{"formula": "tetragonal Hg₅Ge₂Se₈", "sg": "P4̄, tetragonal", "xc": "DFT-r2SCAN", "theoretical direct band gap [eV]": 1.53}
{"formula": "tetragonal thorium osmium germanide (ThOs₂Ge₂)", "sg": "P4/nmm, tetragonal", "xc": "DFT-r2SCAN", "atomic volume [Å³/atom]": 18.4}
{"formula": "tetragonal PaSbTe", "sg": "I4/mmm, tetragonal", "case": "spin-unpolarized", "xc": "r2SCAN+rVV10", "atomic volume [Å³/atom]": 27.6}
{"formula": "rhombohedral lithium bismuth osmium oxide (LiBi₂OsO₆)", "sg": "R3, rhombohedral", "xc": "DFT-HSE06", "total magnetic moment per atom [μ_B/atom]": 0.00}